{"formula": "Cu3AlS4", "sg": "I-42m", "xc": "r2SCAN", "theoretical density [g/cm³]": 4.01, "signed distance to the hull of all other phases (positive above) [meV atom⁻¹]": 11, "crystal binding energy relative to isolated atoms [eV/atom]": 4.02, "electronic density of states at the Fermi level N(EF) [per eV per atom]": 0.80}